Simulation summary

When calcium substituting for hafnium adjacent to tantalum substituting for hafnium (Ca_{Hf}–Ta_{Hf}) in m-hafnium oxide (charge -1, atom: Ta with 7 O at 1.90 to 2.24 Å, part of the defect) is calculated with PBEsol ΔSCF on r²SCAN geometries (remark: such values missed their lab check, which had only other elements; the frozen core may make Ta's shifts 10 to 20% too large), the ΔE_B(Ta 4f) relative to Ta_Hf (q = +1) is -0.58 eV.
When a Ga atom (neighbours O at 1.81, 1.83, 1.84 and 1.86 Å; nearest metal Ga at 3.01 Å; 2.16 Å from the defect) at interstitial H (charge +1; as a hydroxyl; nearest metals Ga at 2.2 Å, Ga at 2.5 Å, In at 2.6 Å, Ga at 2.8 Å and Ga at 3.0 Å) in non-crystalline In-Ga oxide of metal composition In:Ga = 1:5 is calculated with r²SCAN (remark: such values missed their lab check; a learned potential made the glass), the C_Q (e²qQ/h) of ⁷¹Ga is -12.8 MHz and the quadrupole asymmetry parameter η is 0.74.
We ran RPBE on r²SCAN+rVV10 geometries on a shorted capacitor of tetragonal (P4mm) BaTiO3 (001) between VN(001) electrodes (16 cation planes thick, ending in TiO2 below and BaO above, rock-salt VN strained to fit the film, abrupt single-domain model) (remark: not checked against measurements) and found that its net energy change on reversing the polarization from down to up is -0.36 J m⁻².
We ran RPBE//rev-vdW-DF2 on CHCHCHCCH adsorbed on Al-terminated NiAl(100) (remark: the same calculation in rev-vdW-DF2 missed its lab check) and found that its formation energy ΔE_f with respect to gaseous CH₄ and H₂ is 5.66 eV.
When the reaction Zr-O + H2S → Zr-SH + H-O of one molecule with one Zr-O bond in amorphous ZrO₂ network (min. found across such bonds) is calculated with r²SCAN on r²SCAN+rVV10 geometries (remark: the same calculation in r2SCAN+rVV10 missed its lab check on reaction energies; a learned potential made the glass; the search is unsure in glasses with a metal), the reaction energy ΔE referenced to the isolated molecule and the bare glass, negative if favorable is 0.73 eV.
We ran PBEsol on HSE06 geometries on C on B's site next to Mg on B's site in BN (space group F-43m) (charge -1, spin 1/2, about C1 symmetry) (remark: this charge is never the stable one) and found that its N↑ − N↓ summed over all B atoms is 0.24 electrons, its N↑ − N↓ summed over all C atoms is 0.45 electrons, its N↑ − N↓ summed over all Mg atoms is 0.01 electrons and its N↑ − N↓ summed over all N atoms is 0.30 electrons.
We ran PBEsol + Kubo-Greenwood on randomly distributed substitutional Zn on Ru sites in Ru (ruthenium) (space group No. 194) (3.1 defects per 100 lattice sites, static lattice, directionally averaged) and found that its residual (zero-temperature) resistivity is 17.4 μΩ·cm and its specific residual resistivity of the defects ρ_0/c is 5.6 μΩ cm per % of sites.
We ran HSE06 on O on N's site next to Ti on Al's site in wurtzite AlN (space group P63mc) (charge 0, spin 1, about Cs symmetry, nucleus: Al with 4 N at 1.84 to 1.91 Å, 3.15 Å from the atom with the most spin, mean of 2 alike) (remark: the isotropic part lacks core polarization) and found that its isotropic hyperfine parameter a for ²⁷Al is 6.66 MHz and its axial part b of the aluminum-27 hyperfine interaction (A∥ = A_iso + 2b) is 0.67 MHz.
We ran PBEsol ΔSCF on r²SCAN+rVV10 geometries on a Cl atom (in Cl2OV; bonded to V; one of 2 alike) of the adsorbed product of the step N-H* + VOCl3 → N-VOCl2* + HCl on β-Si₃N₄(0001) slab terminated by 6.0 NH₂ and 6.0 NH per square nanometer of surface (surface coverage 0.67 nm⁻²) (remark: not checked against measurements; the product may have lower forms; less sure, as electrons probably drifted into a level that the hole pulls down) and found that its ΔBE(Cl 2p3/2) vs. Cl bonded to V in VOCl₃(g) is -3.03 eV.
When the band of the O-H stretch of hydrogen-bonded OH bonded to Si (the higher in wavenumber of 2 such; one mode per cell) at the reacting site after the step O-H* + SiMe3(NMe2) → O-SiMe3* + HNMe2 on α-quartz SiO₂(0001) (9.7 geminal silanols nm⁻²) (in-plane cell area of 1.4 nm²) is calculated with rev-vdW-DF2 (remark: not checked against measurements; the product may have lower forms), the infrared intensity per cell for polarization perpendicular to the surface is 0.9 km/mol.
When the aqueous cleavage of the Si-O bond of Si(OH)F2-OSi(OH)3 (a cluster model of SiO2) by HF with HCl (3 further explicit waters, etchant at 1 mol/L, its parts already together, associative path) is calculated with ωB97M-V/SMD//B3LYP-D4 (remark: this method missed its lab check), the gas-phase electronic contribution to the activation free energy at 25 °C is -64.6 kJ mol⁻¹, the continuum solvation term of the activation Gibbs energy ΔG‡ at 25 °C is 27.1 kJ mol⁻¹, the contribution of the zero-point energy change to the free energy of activation at 25 °C is 14.7 kJ mol⁻¹, the ΔH_therm contribution to ΔG‡(25 °C) is -2.4 kJ mol⁻¹ and the -TΔS term in the Gibbs free energy barrier at 25 °C is 61.6 kJ mol⁻¹.
We ran DD-PBE0 on the F-for-O substitution in amorphous In-Zn oxide with 2 In to every 1 Zn (parent site O, CN = 4: Zn (1.98 Å), In (2.12, 2.12, 2.59 Å)) (remark: a learned potential made the glass; not checked against measurements; one site in one model) and found that its Fermi level, counted upwards from the conduction band minimum, at which the ion takes two electrons and parts into a neutral O vacancy and a distant ion (charge +1) is 1.09 eV.
We ran HSE06 on interstitial H near the interface of amorphous Al2O3 on amorphous Si3N4 (3.8 Å into the amorphous Si3N4 from interface 2, bonded to 1 N at charge +1, bonded to 1 Si at charge -1) (remark: one site in one model; not converged with the cell's size; its depth differs with its charge; this method missed its lab check; includes rebonding) and found that its total mass-weighted displacement, +1/-1 is 9.0 amu^½ Å.
We ran r²SCAN on GaAs (F-43m) with Ti replacing 3.12% of the Ga atoms (6.9×10²⁰ cm⁻³) (neutral dopants in a periodic supercell, lattice constants fixed at the undoped r2SCAN values, -42m site symmetry, without SOC) (remark: not checked against measurements; another form is close in energy, and other methods may prefer it) and found that its calculated mean energy of the lowest majority-spin Ti d level in the gap above the valence band edge is 0.52 eV, its calculated bottom of the lowest majority-spin Ti d level in the gap (above the valence band edge) is 0.46 eV, its calculated upper bound of the lowest majority-spin Ti d level within the band gap, measured from the VBM is 0.54 eV, its occupation of the lowest majority-spin Ti d level in the band gap is 100 % and its share on Ti of the lowest majority-spin Ti d level in the gap is 80 %.
We ran r²SCAN ΔSCF on r²SCAN+rVV10 geometries on a Cl atom (bonded to 3 Ni of the surface) of reacted MoO2Cl2 (split into ClMoO2 (on Ni) and Cl (on Ni)) on Ni(111) (clean surface) (surface coverage 1.20 nm⁻²) (remark: not checked against measurements; other products may be lower) and found that its BE(Cl 2p3/2) + Φ(adsorbate-free surface) − BE(Cl 2p3/2, Cl bonded to Mo in MoO₂Cl₂ gas) is -3.00 eV, its Cl 2p3/2 BE shift, initial-state part (adsorbate-free surface WF added, reference: Cl bonded to Mo in gas-phase MoO₂Cl₂) is -0.08 eV and its Cl 2p3/2 BE shift due to final-state effects, referenced to Cl bound to Mo in MoO₂Cl₂ vapor (WF of the adsorbate-free surface added to the BE) is -2.92 eV.
When the reaction AsH2* → AsH* + H* (decomposition of an adsorbed fragment; the group's H moves to a surface P atom that is three or more bonds from its site, and its As atom bonds to a surface P atom that is three or more bonds from its site) at two bonded surface atoms (Ga-AsH2 and P-H) on otherwise clean GaP(110) (1.25 nm² cell) is calculated with HSE06-D3(BJ)//r²SCAN+rVV10 (remark: r2SCAN+rVV10 missed its lab check on barriers; its electronic state is in doubt; the saddle may be that of another motion), the activation energy E_a is 1.54 eV and the backward energy barrier is 0.02 eV.
We ran HSE06 on substitutional indium adjacent to substitutional sulfur (In_{Ge}–S_{Ge}) in Ge (germanium) (at the measured lattice, charge 0, spin 1/2, about C3v symmetry, nucleus: Ge with 4 Ge at 2.45 Å, 6.1 Å from the atom with the most spin, mean of 6 alike) (remark: the cell is far too small for this state; sensitive to the k-mesh; the isotropic part lacks core polarization) and found that its isotropic ⁷³Ge hyperfine constant is -17.5 MHz and its anisotropic ⁷³Ge hyperfine coupling constant b (A∥ = a + 2b) is -0.44 MHz.
When the reaction Si3H8(g) → Si2H5* + SiH3* (dissociative adsorption) at two top atoms that face each other across a trough (bare Si and bare Si) on otherwise hydrogen-terminated Si(110) surface (A = 1.25 nm² per surface cell) is calculated with RPBE//r²SCAN+rVV10 (remark: r2SCAN+rVV10 missed its lab check on barriers), the activation barrier relative to the adsorbed state is 0.45 eV, the relative energy of the transition state (zero = separated reactants) is 0.83 eV, the activation energy for the back reaction is 2.31 eV and the overall energy barrier (largest rise from any state to a later one) is 0.83 eV.
We ran r²SCAN+rVV10 on acetic acid adsorbed on GaN(10-10), with one OH on each top Ga and one H on each top N (coverage 1.01 per nm², intact) and found that its shortest O-H···O hydrogen bond length, from the adsorbate's H to the acceptor is 1.55 Å, its largest change in O-H bond length on adsorption is 0.057 Å, its largest change in C-O bond length on adsorption is -0.044 Å and its largest change in C-H bond length on adsorption is 0.003 Å.
When the transition state of the gas-phase oxidative addition NbCp(CO)3 + SiH2Cl2 → NbH(SiHCl2)Cp(CO)3 (step 2 of the 2-step singlet mechanism) is calculated with ωB97X-D3(BJ), the length of the Si–H bond that is cleaved in the reaction is 1.84 Å, the Mayer bond order for the silicon–hydrogen bond that undergoes cleavage in the reaction is 0.28, the Nb-Si internuclear distance for the bond formed in going from reactants to products is 2.57 Å, the Mayer bond index of the Nb-Si bond that the reaction creates is 0.78, the Nb-H internuclear distance for the bond formed in going from reactants to products is 1.81 Å and the Mayer bond index of the Nb-H bond that the reaction creates is 0.50.
We ran r²SCAN molecular dynamics on the recoil ejection of N from the surface of (110) surface of molybdenum, initially bare, with 3.6 nitrogen atoms added per square nanometer (outermost N atom with 3 N-Mo bonds to the surface, recoil along the outward surface normal, 0.84 nm² cell, 0 K) (remark: not checked against measurements) and found that its outward kinetic energy of escaped nitrogen (estimated, 7.295 eV recoil) is 0.17 eV and its outward kinetic energy of escaped nitrogen (estimated, 9.981 eV recoil) is 2.95 eV.
When an O atom (bonded to 2 In, 1 Ga and 1 Zn at 1.83 to 2.29 Å) in a-InGaZnO (In:Ga:Zn = 1:1:2) (sample 8, generated by quenching, no defect introduced) is calculated with r²SCAN with semicore states (remark: such values missed their lab check; a learned potential made the glass), the NQCC C_Q for ¹⁷O is 2.49 MHz.
We ran rev-vdW-DF2 on CH₃CHNCH₃* dissociation to CH₃CNCH₃* and H* on NiSi(010) with mixed Ni/Si termination (indexed with b < a < c) (remark: this method missed its lab check) and found that its barrier height from the adsorbed reactant to the transition state is 0.73 eV and its E_a,app (from the gas-phase reactant) is -1.49 eV.
We ran r²SCAN+rVV10 on a gain peak (mostly the C-O stretch of CO bonded to Mo; the 3rd highest in wavenumber of 3 such) in the infrared difference spectrum (after less before, reacting groups only, field normal to the surface, 20 cm-1 line width) of the step Mo(CO)6 → Mo(CO)5* + CO* on Cu(111) (clean) (in-plane cell area of 0.9 nm²) (remark: not checked against measurements; the product may have lower forms) and found that its IR intensity gained per cell (single-line equivalent at equal height) is 1.4 km/mol.